formula  symmetry  case  method  remark  result  expt.
MnMoAs  P4/nmm, tetragonal  -  DFT (PBEsol)  not the ground state; without LO-TO splitting  highest optical phonon frequency at Γ 267 1/cm  -
Al2IrCoBe8  P-4m2, tetragonal  -0.5% [100] uniaxial strain  DFT (r2SCAN)  doubtful  electron band mass 0.37 m_e  -
BiInTi6  Pm-3, cubic  -  AM05  -  electronic DOS in a window of about ±0.2 eV centered on the Fermi energy 1.654 states/eV per atom  -
GaCrB2O6  R-3, rhombohedral  +2.25% [0001] uniaxial strain, lateral dimensions fixed  AK13  -  net magnetic moment μ 0.30 μB per atom  -
TlSnAgS3  Cmcm, orthorhombic  (001) biaxial strain, ε = +1.6%  MS-B86bl  -  calculated E_gap 0.73 eV  -
PtSbSe  Pmn2_1, orthorhombic  -  DFT (PBEsol)  -  vt (polycrystal) 1.804 km/s; Debye temperature from elastic wave velocities 215.9 K  -
GaHgBr4  P-1, triclinic  -  DFT (LDA)  -  electron band mass 0.91 m_e  -
Sr2AsI  R-3m, rhombohedral  -  DFT (r2SCAN)  -  volume per atom 36.2 Å³ per atom  -
cation-ordered rock-salt NbLi3O4  -  -  evGW@r²SCAN  -  strong-absorption edge at α = 10 × 10⁴ cm⁻¹ 7.403 eV; reflectivity R(λ = 589 nm) 9.367 %; n(589 nm) 1.882; 589 nm extinction coefficient 0.000; n(193 nm) 2.253; 193 nm extinction coefficient 0.000  -
WZr3N6  Cmc2_1, orthorhombic  -  r²SCAN0  -  calculated E_gap 3.60 eV  -
Sr3Ta2ZrO9  P-3m1  -  DFT (PBEsol)  without LO-TO splitting  highest optical phonon frequency at Γ 761 1/cm  -
ordered Si1.5Sn0.5C  P3m1, trigonal  (0001) biaxial strain, ε = +1.5%  DFT (PBEsol)  -  volume per atom 15.5 Å³ per atom  -
FeMnNb  Imma, orthorhombic  +2% [100] uniaxial strain, lateral dimensions fixed  PET-OMat-S (machine-learned potential)  -  strain energy 3.075 meV per atom; tension-positive uniaxial stress 3.543 GPa  -
C4Br4S3  P-1, triclinic  (010) biaxial strain, ε = +1.5%  HSE06+D3  -  electron band mass 1.95 m_e  -
Mo4Ti3  I4/mmm, tetragonal  at a pressure of 5 GPa  DFT (r2SCAN)  -  volume per atom 15.6 Å³ per atom  -
Hf2Ni21C6  Fm-3m  -  DFT (PBE)  -  length of lattice vector a 10.47 Å  -
Al8Ni4AgCo  P2/m, monoclinic  -  DFT (PBEsol)  -  formation energy from the elements -0.50 eV atom⁻¹  -
ordered Al0.5Ga0.5  R-3m, rhombohedral  -  DFT (r2SCAN)  -  electronic DOS in a window of about ±0.2 eV centered on the Fermi energy 0.367 states/eV per atom; ⟨vF⟩ 15.15 10⁵ m/s  -
IrTi  Pm-3m, cubic  at a pressure of 4 GPa  AM05  -  reflectivity R(λ = 589 nm) 45.23 %; n(589 nm) 3.792; 589 nm extinction coefficient 2.175; n(193 nm) 1.125; 193 nm extinction coefficient 2.617  -
LaFeSnN  P4/nmm  spins alternating (001) planes  DFT (r2SCAN)  -  net magnetic moment μ 0.00 μB per atom  -
USbSe  P4/nmm  -  DFT (PBEsol)  -  density 10.31 g/cm³; nearest-neighbor distance averaged over all atoms 2.879 Å; length of lattice vector a 4.097 Å; unit-cell edge length c 8.422 Å; average distance from the Sb site to its 8 nearest neighbors 3.066 Å  a = 4.173, c = 8.681 Å (ZrSiS type)
Cd6S2Se3Te  Pm, monoclinic  -0.8% [001] uniaxial strain  HSE06@PBE  -  calculated minimum direct band gap 1.107 eV  -
WC  P4/nmm  -  DFT (r2SCAN)  -  formation energy from the elements 0.24 eV atom⁻¹  WC (P-6m2): formation enthalpy -0.193 eV/atom (298 K)
Co2Ir3Mo  P-6m2, hexagonal  -  LAK  -  net magnetic moment μ 0.78 μB per atom  -